Calculations on the reaction O-H* + HfCp(NMe2)3 → O-Hf(C5H5)(NMe2)2* + HNMe2 (first ligand exchange) on SiO₂(101) surface (α-cristobalite) bearing 4.9 OH/nm² as single silanols (1.63 nm² cell) with r2SCAN+rVV10 yield a Bader charge of the reacting O atom at the transition state of -1.54 e, a Bader charge of the reacting H atom at the transition state of 0.57 e, a Bader charge of the reacting Hf atom at the transition state of 2.35 e and a Bader charge of the reacting N atom at the transition state of -1.25 e.
With r2SCAN+rVV10, we obtain for the reaction O-H* + HfCp2Me2 → O-Hf(C5H5)2Me* + CH4 (HfCp2Me2 = bis(cyclopentadienyl)dimethylhafnium) at a full inhibitor layer of acetylacetone (enol) (bound by Hacac + OH* → C5H7O2* + H2O; 3.3 per nm²), less one molecule per cell, on OH-terminated amorphous HfO₂ (6.7 OH nm⁻²) (1.19 nm² cell) (remark: a spectator ligand has slipped on or left its metal; an unconfirmed saddle; one patch of a glass that a learned potential made) a Bader charge of the reacting O atom at the transition state of -1.32 e, a Bader charge of the reacting H atom at the transition state of 0.52 e, a Bader charge of the reacting Hf atom at the transition state of 2.31 e and a Bader charge of the reacting C atom at the transition state of -0.50 e.
With r2SCAN+rVV10, we obtain for the reaction O-H* + Mo(PhEt)2 → O-Mo(PhEt)(PhEt·H)* (Mo(PhEt)2 = bis(ethylbenzene)molybdenum) at a full inhibitor layer of acetylacetone (enol) (bound by Hacac + OH* → C5H7O2* + H2O; 3.6 per nm²) on OH-terminated amorphous Al₂O₃ (7.2 OH nm⁻²) (1.11 nm² cell) (remark: one patch of a glass that a learned potential made; the slab has a lower form) a Bader charge of the reacting O atom at the transition state of -1.44 e, a Bader charge of the reacting H atom at the transition state of 0.42 e, a Bader charge of the reacting Mo atom at the transition state of 1.27 e and a Bader charge of the reacting C atom at the transition state of -0.16 e.